Simulation summary

transition-state theory on ωB97M-V//r²SCAN+rVV10 predicts that (cyclopentadienyl)tris(dimethylamido)hafnium adsorbed on a full inhibitor layer of 2,2,6,6-tetramethyl-3,5-heptanedione (enol) (bound by Hthd + OH* → C11H19O2* + H2O; 1.4 per nm²), less one molecule per cell, on amorphous SiO₂ surface with an OH density of 4.1 nm⁻² (1.45 nm² cell) (remark: not checked against measurements; one patch of a glass that a learned potential made; the slab has a lower form; with estimated vibrations) has a k_B T² d ln k_des/dT for molecular desorption at 250 °C of 1.02 eV, a log10(k_des/s⁻¹) for molecular desorption at 150 °C of 7.0, a log10(k_des/s⁻¹) for molecular desorption at 250 °C of 9.3 and a log10(k_des/s⁻¹) for molecular desorption at 350 °C of 10.9.
transition-state theory on optB88-vdW//r²SCAN+rVV10 gives tetrakis(dimethylamido)hafnium adsorbed on a full inhibitor layer of iodoethane (bound by EtI → C2H4* + I* + ½ H2; 2.7 per nm²) on W (110), bare (1.48 nm² cell) (remark: not checked against measurements; with estimated vibrations) a k_B T² d ln k_des/dT for molecular desorption at 250 °C of 0.84 eV, a log10(k_des/s⁻¹) for molecular desorption at 150 °C of 9.1, a log10(k_des/s⁻¹) for molecular desorption at 250 °C of 11.0 and a log10(k_des/s⁻¹) for molecular desorption at 350 °C of 12.3.
transition-state theory on HSE06-D3(BJ)//r²SCAN+rVV10 predicts that MoO2Cl2 adsorbed on a full inhibitor layer of butyltrihydroxysilane (bound by Si(nBu)(OH)3 + NH2* → SiC4H11O3* + NH3; 3.4 per nm²), less one molecule per cell, on a-Si₃N₄ surface bearing 4.3 NH₂ groups and 4.3 NH groups per nm² (1.16 nm² cell) (remark: not checked against measurements; one patch of a glass that a learned potential made; the reference layer relaxed to a lower form; the slab has a lower form; with estimated vibrations) has a k_B T² d ln k_des/dT for molecular desorption at 400 °C of 1.34 eV, a log10(k_des/s⁻¹) for molecular desorption at 250 °C of 5.1, a log10(k_des/s⁻¹) for molecular desorption at 400 °C of 8.1 and a log10(k_des/s⁻¹) for molecular desorption at 550 °C of 9.9.
transition-state theory on rev-vdW-DF2//r²SCAN+rVV10 predicts that chlorotrimethylsilane adsorbed on bare Cu(111) (0.88 nm² cell) (remark: this method missed its lab check on desorption) has a k_B T² d ln k_des/dT for molecular desorption at 250 °C of 0.33 eV, a log10(k_des/s⁻¹) for molecular desorption at 150 °C of 11.6, a log10(k_des/s⁻¹) for molecular desorption at 250 °C of 12.4 and a log10(k_des/s⁻¹) for molecular desorption at 350 °C of 12.9.
transition-state theory on HSE06-D3(BJ)//r²SCAN+rVV10 gives dichlorobis(cyclopentadienyl)hafnium adsorbed on amorphous Ta₂O₅ surface with an OH density of 4.7 nm⁻² (1.27 nm² cell) (remark: not checked against measurements; one patch of a glass that a learned potential made; the slab has a lower form) a k_B T² d ln k_des/dT for molecular desorption at 250 °C of 1.64 eV, a log10(k_des/s⁻¹) for molecular desorption at 150 °C of -1.3, a log10(k_des/s⁻¹) for molecular desorption at 250 °C of 2.5, a log10(k_des/s⁻¹) for molecular desorption at 350 °C of 5.0 and a log10(k_des/s⁻¹) for molecular desorption at 450 °C of 6.8.
transition-state theory on optB88-vdW//r²SCAN+rVV10 predicts that methoxo(methyl)bis(methylcyclopentadienyl)hafnium adsorbed on a full inhibitor layer of acetylacetone (enol) (bound by Hacac + OH* → C5H7O2* + H2O; 3.3 per nm²), less one molecule per cell, on amorphous HfO₂ surface with an OH density of 6.7 nm⁻² (1.19 nm² cell) (remark: not checked against measurements; one patch of a glass that a learned potential made; with estimated vibrations) has a k_B T² d ln k_des/dT for molecular desorption at 250 °C of 1.00 eV, a log10(k_des/s⁻¹) for molecular desorption at 150 °C of 6.8, a log10(k_des/s⁻¹) for molecular desorption at 250 °C of 9.1 and a log10(k_des/s⁻¹) for molecular desorption at 350 °C of 10.6.
transition-state theory on HSE06-D3(BJ)//r²SCAN+rVV10 predicts that bis(ethylcyclopentadienyl)ruthenium adsorbed on a full inhibitor layer of acetic acid (bound by AcOH + OH* → C2H3O2* + H2O; 4.1 per nm²) on amorphous TiO₂ surface with an OH density of 4.1 nm⁻² (1.46 nm² cell) (remark: not checked against measurements; one patch of a glass that a learned potential made; with estimated vibrations) has a k_B T² d ln k_des/dT for molecular desorption at 250 °C of 1.03 eV, a log10(k_des/s⁻¹) for molecular desorption at 150 °C of 6.0, a log10(k_des/s⁻¹) for molecular desorption at 250 °C of 8.4 and a log10(k_des/s⁻¹) for molecular desorption at 350 °C of 9.9.
transition-state theory on r²SCAN+rVV10 gives RuO4 adsorbed on a-MoO₃ surface (4.1 OH nm⁻²) representing the native oxide of molybdenum (1.46 nm² cell) (remark: not checked against measurements; one patch of a glass that a learned potential made) a k_B T² d ln k_des/dT for molecular desorption at 250 °C of 0.47 eV, a log10 of the prefactor of molecular desorption in s⁻¹ at 250 °C of 15.6, a log10(k_des/s⁻¹) for molecular desorption at 150 °C of 9.9, a log10(k_des/s⁻¹) for molecular desorption at 250 °C of 11.0, a log10(k_des/s⁻¹) for molecular desorption at 350 °C of 11.8 and a log10(k_des/s⁻¹) for molecular desorption at 450 °C of 12.3.
transition-state theory on r²SCAN+rVV10 predicts that MoCl5 adsorbed on a full inhibitor layer of 1-hexyne (bound by BuCCH → C6H9* + ½ H2; 5.6 per nm²), less one molecule per cell, on clean (100) surface of TiN (1.78 nm² cell) (remark: not checked against measurements; the adsorbed precursor is ionized, so this holds only at about one per cell; with estimated vibrations) has a k_B T² d ln k_des/dT for molecular desorption at 400 °C of 1.55 eV, a log10 of the prefactor of molecular desorption in s⁻¹ at 400 °C of 16.8, a log10(k_des/s⁻¹) for molecular desorption at 250 °C of 1.9, a log10(k_des/s⁻¹) for molecular desorption at 400 °C of 5.3 and a log10(k_des/s⁻¹) for molecular desorption at 550 °C of 7.4.
transition-state theory on r²SCAN+rVV10 predicts that aniline adsorbed on disordered RuO2 layer on Ru(0001), with 3.8 OH per nm² (a model of ruthenium's native oxide) (1.57 nm² cell) (remark: not checked against measurements; one patch of a glass that a learned potential made) has a k_B T² d ln k_des/dT for molecular desorption at 250 °C of 1.77 eV, a log10 of the prefactor of molecular desorption in s⁻¹ at 250 °C of 18.4, a log10(k_des/s⁻¹) for molecular desorption at 150 °C of -2.7, a log10(k_des/s⁻¹) for molecular desorption at 250 °C of 1.4, a log10(k_des/s⁻¹) for molecular desorption at 350 °C of 4.1 and a log10(k_des/s⁻¹) for molecular desorption at 450 °C of 6.0.
transition-state theory on optB88-vdW//r²SCAN+rVV10 predicts that MoOF4 adsorbed on Cu native-oxide surrogate, Cu₂O(100) with 5.6 bridging OH per square nanometer (1.43 nm² cell) (remark: not checked against measurements; an electron probably moves on adsorption) has a k_B T² d ln k_des/dT for molecular desorption at 250 °C of 1.42 eV, a log10(k_des/s⁻¹) for molecular desorption at 150 °C of 0.2, a log10(k_des/s⁻¹) for molecular desorption at 250 °C of 3.4, a log10(k_des/s⁻¹) for molecular desorption at 350 °C of 5.6 and a log10(k_des/s⁻¹) for molecular desorption at 450 °C of 7.2.
transition-state theory on optB88-vdW//r²SCAN+rVV10 predicts that MoCl5 adsorbed on a full inhibitor layer of acetylacetone (enol) (bound by Hacac → C5H7O2* + ½ H2; 2.5 per nm²) on Ru (0001), bare (1.57 nm² cell) (remark: not checked against measurements; it binds more strongly between the inhibitors; the adsorbed precursor is ionized, so this holds only at about one per cell; with estimated vibrations) has a k_B T² d ln k_des/dT for molecular desorption at 400 °C of 1.64 eV, a log10(k_des/s⁻¹) for molecular desorption at 250 °C of 1.0, a log10(k_des/s⁻¹) for molecular desorption at 400 °C of 4.6 and a log10(k_des/s⁻¹) for molecular desorption at 550 °C of 6.8.
transition-state theory on r²SCAN+rVV10 gives H2 adsorbed on a full inhibitor layer of (dimethylamino)trimethylsilane (bound by SiMe3(NMe2) + H* → SiC3H9* + C2H7N; 2.7 per nm²) on amorphous Al₂O₃ surface with an OH density of 7.2 nm⁻² (1.11 nm² cell) (remark: this method missed its lab check on layers' densities and losses; one patch of a glass that a learned potential made; the slab has a lower form) a k_B T² d ln k_des/dT for molecular desorption at 250 °C of 0.01 eV, a log10 of the prefactor of molecular desorption in s⁻¹ at 250 °C of 12.6, a log10(k_des/s⁻¹) for molecular desorption at 150 °C of 12.4, a log10(k_des/s⁻¹) for molecular desorption at 250 °C of 12.4, a log10(k_des/s⁻¹) for molecular desorption at 350 °C of 12.5 and a log10(k_des/s⁻¹) for molecular desorption at 450 °C of 12.4.
transition-state theory on rev-vdW-DF2//r²SCAN+rVV10 gives MoCl5 adsorbed on a full inhibitor layer of butylamine (bound by BuNH2 → C4H10N* + ½ H2; 5.9 per nm²) on Mo (110), bare (1.54 nm² cell) (remark: not checked against measurements; each molecule is taken to wait as the bound ion; it binds more strongly between the inhibitors; the adsorbed precursor is ionized, so this holds only at about one per cell; with estimated vibrations) a k_B T² d ln k_des/dT for molecular desorption at 400 °C of 1.18 eV, a log10(k_des/s⁻¹) for molecular desorption at 250 °C of 5.5, a log10(k_des/s⁻¹) for molecular desorption at 400 °C of 8.0 and a log10(k_des/s⁻¹) for molecular desorption at 550 °C of 9.6.
transition-state theory on optB88-vdW//r²SCAN+rVV10 gives MoO2Cl2 adsorbed on a full inhibitor layer of aniline (bound by aniline → aniline*; 1.8 per nm²) on Pt (111), bare (1.67 nm² cell) (remark: not checked against measurements; with estimated vibrations) a k_B T² d ln k_des/dT for molecular desorption at 400 °C of 1.20 eV, a log10(k_des/s⁻¹) for molecular desorption at 250 °C of 5.8, a log10(k_des/s⁻¹) for molecular desorption at 400 °C of 8.4 and a log10(k_des/s⁻¹) for molecular desorption at 550 °C of 10.0.
transition-state theory on r²SCAN+rVV10 predicts that AsH3 adsorbed on bare Si(100), with buckled dimers (p(2×2)) (1.18 nm² cell) has a k_B T² d ln k_des/dT for molecular desorption at 250 °C of 0.88 eV, a log10 of the prefactor of molecular desorption in s⁻¹ at 250 °C of 15.5, a log10(k_des/s⁻¹) for molecular desorption at 150 °C of 4.9, a log10(k_des/s⁻¹) for molecular desorption at 250 °C of 7.0, a log10(k_des/s⁻¹) for molecular desorption at 350 °C of 8.3 and a log10(k_des/s⁻¹) for molecular desorption at 450 °C of 9.3.